DFT results

Calculations on the P-4m2 phase of GaAlAs2 in which silicon substitutes for 6.25% of the arsenic atoms (1.4×10²¹ dopants per cm³) (ordered alloy, periodic array of neutral dopants, at the undoped r2SCAN lattice, site symmetry mm2) with DFT-r2SCAN (remark: not checked against measurements) yield an avg. NN bond length at the Si atom of 2.409 Å, a shortest nearest-neighbour bond length at the silicon atom of 2.390 Å, a longest Si nearest-neighbor bond length of 2.429 Å, a displacement of the Si atom from its ideal lattice site of 0.00 Å and a mean radius R1 of the replaced atom's first coordination shell in the dopant-free host of 2.457 Å.
Calculations on GaP (F-43m) with Si on 6.25% of the Ga sites (1.5×10²¹ cm⁻³) (periodic array of neutral dopants, at the undoped r2SCAN lattice, site symmetry -43m) with DFT-r2SCAN (remark: not checked against measurements) yield an avg. NN bond length at the Si atom of 2.283 Å, a displacement of the Si atom from its ideal lattice site of 0.00 Å and a mean radius R1 of the replaced atom's first coordination shell in the dopant-free host of 2.361 Å.
With DFT-r2SCAN, we obtain for the F-43m GaP host with silicon incorporated at 1.56% of the phosphorus lattice positions (3.9×10²⁰ cm⁻³) (neutral dopant in a -43m configuration, repeated periodically, cell clamped at the dopant-free r2SCAN lattice) (remark: not checked against measurements) an avg. NN bond length at the Si atom of 2.357 Å, a displacement of the Si atom from its ideal lattice site of 0.00 Å and a mean radius R1 of the replaced atom's first coordination shell in the dopant-free host of 2.361 Å.